| crystal | space group | system | method | remark | highest zone-center phonon [cm-1] |
|---|---|---|---|---|---|
| NaLiCdO2 | C2/m | +2.25% biaxial strain in the (001) plane | DFT (r2SCAN) | without LO-TO splitting | 551 |
| tetragonal La₂PtAg | No. 123 | - | PET-OMat-S (machine-learned potential) | without LO-TO splitting | 112 |
| alpha-AuO₂F₆ | - | at 1 GPa | rVV10 | without LO-TO splitting | 1656 |
| tetragonal PbCl₄ | No. 121 | at 3 GPa | rVV10 | without LO-TO splitting | 323 |
| orthorhombic Ag₃Sn | - | -1% biaxial strain in the (001) plane | DFT (r2SCAN) | without LO-TO splitting | 159 |
| Cs2AuI | P4/mmm | - | BEEF-vdW | without LO-TO splitting | 65 |
| monoclinic CaMnS₂O₈ | No. 12 | on the lattice of CaCoS2O8 | hybrid DFT (HSE06) | without LO-TO splitting | 1283 |
| Al3InS6 | Cm | - | r2SCAN+D4 | without LO-TO splitting | 525 |
| tetragonal Au₂InAl₃ | No. 115 | - | MACE-MPA-0 (machine-learned potential) | without LO-TO splitting | 265 |
| tetragonal CaZnSSe | No. 115 | - | N12 | without LO-TO splitting | 329 |
| cubic V₂MoFe | No. 216 | - | MACE-MPA-0 (machine-learned potential) | without LO-TO splitting | 242 |
| rhombohedral Sn₄GeS₅ | No. 166 | - | DFT (r2SCAN) | without LO-TO splitting | 234 |